First-principles data

B2 AuLu, Zr_{Lu}, 25% Zr-doped / PW91 / electronic density of states near the Fermi level (within about 0.4 eV): 0.731 states/eV per atom
Al3Co [Pm-3m] / revPBE / electronic density of states near the Fermi level (within about 0.4 eV): 0.390 states/eV per atom
Sn3In3Au3Pd5Cd [P31m], widely separated impurity pair / LDA / electronic density of states near the Fermi level (within about 0.4 eV): 0.350 states/eV per atom
YLa3 [P63/mmc], Sr_{Y}, sublattice concentration 1/6 / WC / electronic density of states near the Fermi level (within about 0.4 eV): 1.730 states/eV per atom
ordered Zr0.25Ti0.75Si2 [Amm2], V_{Si}⁰ (next to 2 Si, 4 Ti and 2 Zr), calculated in a cell of 36 atoms / PBEsol / electronic density of states near the Fermi level (within about 0.4 eV): 0.307 states/eV per atom
Nb [Im-3m], Ti substituting for Nb, 1 in 32 / PBE / electronic density of states near the Fermi level (within about 0.4 eV): 1.415 states/eV per atom
InZn5 [R32], Ga_{Zn} (9-fold site), sublattice concentration 1/20 / PBE / electronic density of states near the Fermi level (within about 0.4 eV): 0.275 states/eV per atom
PtSeTe [P3m1], Se_{Te}⁰, calculated in a cell of 27 atoms / PBE+D3(BJ) / electronic density of states near the Fermi level (within about 0.4 eV): 0.327 states/eV per atom
TaZr3C4 [R-3m], H_{i}⁰, calculated in a cell of 32 atoms / PBEsol / electronic density of states near the Fermi level (within about 0.4 eV): 0.235 states/eV per atom
alpha-ThSi2-type LaSi2, V_{Si}⁰, calculated in a cell of 30 atoms / PBEsol / electronic density of states near the Fermi level (within about 0.4 eV): 0.464 states/eV per atom
NiCo3Si8 [Fmmm], Ru_{Co} (site 2 of 2), sublattice concentration 1/6 / PBE / electronic density of states near the Fermi level (within about 0.4 eV): 0.316 states/eV per atom
Zr2CS MAX phase, N_{C}, sublattice concentration 1/8 / r2SCAN / electronic density of states near the Fermi level (within about 0.4 eV): 0.269 states/eV per atom
WTaSe2Te2 [P3m1], Sb substituting for Se (next to 3 W), 1 in 8 / LDA (remark: doubtful) / electronic density of states near the Fermi level (within about 0.4 eV): 0.510 states/eV per atom
PbSnSSe [P3m1] / LDA (remark: doubtful: the average over energy may be far from the value at the Fermi level itself, and can even change the other way) / electronic density of states near the Fermi level (within about 0.4 eV): 0.071 states/eV per atom
Ru2Hf2AsP [P-6], Si_{As} (next to 6 Hf and 3 Ru), sublattice concentration 1/6 / LDA / electronic density of states near the Fermi level (within about 0.4 eV): 0.473 states/eV per atom
CuW [P4/mmm], Cu_{W}⁰, biaxially strained by -3% in the (001) plane, cell of 32 atoms / optB88-vdW / electronic density of states near the Fermi level (within about 0.4 eV): 0.610 states/eV per atom
Al5Zn2 [C2/m] / PBEsol / electronic density of states near the Fermi level (within about 0.4 eV): 0.376 states/eV per atom
alpha-Zr [P63/mmc] / r2SCAN / electronic density of states near the Fermi level (within about 0.4 eV): 1.041 states/eV per atom
NbWS2Se2 [P-6m2], neutral Se-on-W antisite, 24-atom cell / optB88-vdW / electronic density of states near the Fermi level (within about 0.4 eV): 0.517 states/eV per atom
HfNbC2 [P4/mmm], Zr substituting for Hf, 1 in 8 / LDA / electronic density of states near the Fermi level (within about 0.4 eV): 0.288 states/eV per atom
Ta2WC3 [P21/m] / PBEsol / electronic density of states near the Fermi level (within about 0.4 eV): 0.383 states/eV per atom
TaTiO4 [Cmmm] / PBE / electronic density of states near the Fermi level (within about 0.4 eV): 0.482 states/eV per atom / spin polarization around the Fermi energy: 49.19 % / largest local spin magnetic moment μ_spin: 0.507 μ_B
ZrP [Fm-3m], neutral P vacancy, 32-atom cell / PBEsol / electronic density of states near the Fermi level (within about 0.4 eV): 0.472 states/eV per atom
NbSi2C3 [P3m1], P substituting for C (next to 1 Nb and 3 Si), 1 in 12 / PW91 / electronic density of states near the Fermi level (within about 0.4 eV): 0.325 states/eV per atom